Formula, Case, Functional, Remark, Energy difference ΔE with respect to the AbA BaC stacking order [meV per unit cell]
antiparallel bilayer of PtS2 on H-MoTe2 midway between AbA BaC and AbA CbA stacking, "stacking sequence read from the bottom up, capital letters denote anions, lattice-matched by strain", HSE06-D3(BJ) on r2SCAN+rVV10 geometries, "not checked against measurements; sensitive to the layer spacing, which this method didn't relax", 35.65